Sr2SnO2S2 (C2/m) by r²SCAN → elastic Debye temperature 323.9 K
ruthenium tetroxide (RuO4) (C2/c), uniaxial strain ε = -0.75% along [100] by rev-vdW-DF2 → calculated smallest direct gap 2.392 eV
TaCr2BC (Pmc2_1) by MACE-MPA-0 (machine-learned potential) (remark: without LO-TO splitting) → top optical phonon 579 cm-1
CsMg4SbAs2 (P4/mmm), +2% biaxial strain in the (100) plane by DSH → calculated smallest direct gap 1.742 eV
HfZr3S8 (P-4m2) by MACE-MPA-0+D3(BJ) (machine-learned potential) → lowest optical phonon at the zone centre (negative if imaginary) -28.15 cm⁻¹
MgCdBe2Se4 (P3m1) by WC → hole mass (harmonic mean over directions) 0.400 m_e
Pt2Ni9Ge (P4/mmm) by PBEsol → volume 11.4 Å³/atom
InAlO3 (R3c) by GW (G0W0 from HSE06) → calculated smallest direct gap 4.813 eV
Ce2IrRh5B2 (I4/mmm) by r²SCAN → net moment 0.02 μB/atom
W5Mo (C2/m), biaxially strained by +1.2% in the (100) plane by PET-OMat-S (machine-learned potential) → energy relative to the unstrained cell 7.395 meV/atom, mean in-plane stress, positive in tension 6.063 GPa
magnesium tantalate (MgTa2O6) (P4_2/mnm), biaxially strained by -4.5% in the (001) plane by TPSS (remark: doubtful) → mean electron mass 1.17 m_e
MgSn2Sb2 (R-3m) by r2SCAN+D3(BJ) (remark: doubtful: it includes the strain energy of another functional's geometry) → energy of formation -0.12 eV/atom
Na2Al2SeS3 (C2) by r²SCAN → mean electron mass 0.29 m_e
GeCl3 (R-3), pressure: 4 GPa by GW (G0W0 from HSE06) → calculated smallest direct gap 6.879 eV, median energy of the optical transitions 12.20 eV
Co2Ga2Ge (P-3m1), biaxially strained by +2% in the (0001) plane by PET-OMat-S (machine-learned potential) → energy relative to the unstrained cell 9.683 meV/atom, mean in-plane stress, positive in tension 5.387 GPa
HfSTe (F-43m) by PET-OMat-S (machine-learned potential) → energy of formation -1.17 eV/atom
C5H4N2O3Se2 (P-1), keeping the C5H4N2O3S2 lattice by r2SCAN+D3(BJ)-ATM → calculated smallest direct gap 2.413 eV
TaNb4 (C2/m) by HSE06 → calculated band gap 0.00 eV
Zn4P6N12S (I-43m), uniaxial strain ε = -3% along [111] by r²SCAN → mean electron mass 0.87 m_e
AlWTiHf2N5 (Imm2) by HLE17 → calculated band gap 0.00 eV
Ca3In2O6 (I4/mmm), pressure: 12 GPa by AM05 → calculated band gap 1.26 eV
UCo2Si2 (Fmmm) by r²SCAN → net moment 0.16 μB/atom
Pd4Cu3Ga (Pmmm) by PBEsol → volume 13.2 Å³/atom
InAl5B2N8 (P3m1) by WC (remark: doubtful: it includes the strain energy of another functional's geometry) → energy of formation -1.14 eV/atom